Computed values

Formula & Space group & System & Theory & d_min(O–X) in bulk, X = any neighboring atom, charge state +1 [Å] & Löwdin charge of O in the bulk, charge state +1 [e] \\
\hline
GaAs & F-43m & O on As's site at the perfect screw dislocation, Burgers vector 1/2⟨110⟩, line along ⟨110⟩, core structure: glide set, reconstructed with a double period, one defect per 16.0 Å of line & r2SCAN meta-GGA & 2.01 & -0.67 \\